[optB88-vdW//rev-vdW-DF2] CH3CH(CH3)OH on Ir(111) with 2.5 Me-amd nm⁻² preadsorbed, 1.61 nm² cell, Me-amd: N,N'-dimethylacetamidinate (remark: the same calculation in rev-vdW-DF2 missed its lab check on clean surfaces; the clean surface's cell may differ in width; it binds differently on the clean surface): ΔE_ads relative to the clean surface (positive = weaker adsorption) = -0.02 eV
[optB88-vdW//rev-vdW-DF2] AlH(CH3) adsorbed on Al/Ru-terminated RuAl(110) (remark: the same calculation in rev-vdW-DF2 missed its lab check): ΔEf vs. Al(s) and CH4(g) = -1.73 eV
[r²SCAN molecular dynamics] Cl/Mo(110) at a coverage of 4.8 atoms/nm², recoil ejection of MoCl2 from the surface, outward-normal kick to the whole MoCl2 group incl. shared ligands, 10 Mo-Mo and 4 Cl-Mo bonds to the surface, Mo 1.82 Å below the highest atom, 0.84 nm² cell, 0 K, single trajectory at 9.885 eV recoil: atomic-sphere magnetic moment of the MoCl2 group at t = 197.96 fs = 3.28 μ_B, atomic-sphere magnetic moment of the MoCl2 group at t = 264.94 fs = 3.27 μ_B
[PBEsol ΔSCF on r²SCAN+rVV10 geometries] β-Si3N4 (0001) facet functionalized with NH2 at 6.0/nm² and NH at 6.0/nm², N atom (in C8H20N3W; bonded to C and W; one of 2 alike) of the adsorbed product of the step N-W(NtBu)2(NMe2)* + NH3 → N-W(NtBu)2(NH2)* + HNMe2 (earlier: W(NtBu)2(NMe2)2 binds at N-H and loses NMe2 as HNMe2), surface coverage 0.67 nm⁻² (remark: not checked against measurements; the product may have lower forms): core-level N 1s binding-energy shift (relative to N bonded to C and W in gaseous W(NtBu)2(NMe2)2) = -0.96 eV
[optB88-vdW//rev-vdW-DF2] PtCl2(CO)2 adsorbed on Si-terminated PtSi(011) (axes b < a < c) precovered with 2.5 H per nm², in-plane cell area 1.58 nm² (remark: the same calculation in rev-vdW-DF2 missed its lab check on clean surfaces; a pose with a barely broken bond is lower; an adsorbed state may be short-lived; it may split as it lands): adsorption energy E_ads (negative = bound) = -1.94 eV
[r²SCAN with half a core hole] a-InGaZnO (In:Ga:Zn = 2:1:1), O atom (neighbours Ga at 1.89 Å (which has 5 O), Zn at 2.10 Å (5 O), In at 2.16 Å (5 O), In at 2.37 Å (6 O)), defect-free, melt-quenched sample 5, broadened by 1 eV, energy scale aligned to the experimental peak of ZnO (remark: such values missed their lab check; a learned potential made the glass): O K-edge XANES onset energy at σ = 0.25 Mb = 531.63 eV, center of gravity of the O K-edge absorption from 528 to 548 eV = 538.83 eV, O K-edge XAS peak position (1st of 3 peaks) = 533.7 eV, O K-edge absorption peak energy (2nd of 3 peaks) = 536.8 eV, energy of the 3rd of 3 absorption maxima at the oxygen K edge = 540.3 eV
[LAK on r²SCAN geometries] amorphous oxide of In and Zn in the atomic ratio 1:2, O atom (bonded to 4 In; 2.73 Å from the defect) at an O vacancy holding one H (charge -1; as H on metal; the missing O was bonded to 2 In and 2 Zn; nearest metals Zn at 1.9 Å, In at 2.1 Å, Zn at 2.4 Å, In at 2.5 Å and Zn at 2.9 Å) (remark: such values missed their lab check; a learned potential made the glass; it may ionize in a larger cell; metals trap two of the electrons, and in HSE06 such forms are almost never as stable as charge +1; includes a lasting rearrangement of the glass): ¹⁷O quadrupolar coupling constant C_Q = 0.92 MHz
[RPBE//rev-vdW-DF2] the reaction BH2F* → BHF* + H* on Rh(100) (remark: no saddle, as the path falls straight to the products; further bonds break past the saddle): energy barrier of the proposed pathway from the adsorbed reactant = 0.00 eV, highest energy on the proposed pathway, relative to the vapor-phase reactant = 0.04 eV